Simulation summary

HISS gives a Si dangling bond (backed by three Si, a centre of the Pb family) near the interface of N-containing SiO2 on Si(110) (0.8 Å deep in Si, measured from interface 1) (remark: one site in one model; the same calculation in HSE06 failed its lab check) an ε(+1/0) − E_VBM, Si of 0.18 eV and an ε(0/-1) − E_VBM, Si of 1.31 eV.